First-principles data

According to harmonic transition-state theory on optB88-vdW//rev-vdW-DF2, the reaction H2* + Br* → HBr* + H* on Si-terminated hexagonal MoSi2(10-11) (remark: the same calculation in rev-vdW-DF2 missed its lab check on barriers; DFT didn't follow the whole path) has a log₁₀(k_−1/s⁻¹), reverse step, per site with θ = 1 for each reacting adsorbate, T = 300 °C of 8.4.
According to harmonic transition-state theory on rev-vdW-DF2, MoOCl4* + B* → MoOCl3* + BCl* on Mo(110) (23.2 B/nm² precoverage) (periodic surface cell of 1.12 square nanometres) (remark: this method missed its lab check on clean surfaces' barriers; the barrier may be too high, as the path starts above the reactants' lowest state; DFT didn't follow the whole path) has a log₁₀(k_−1/s⁻¹), reverse step, per site with θ = 1 for each reacting adsorbate, T = 300 °C of -11.4.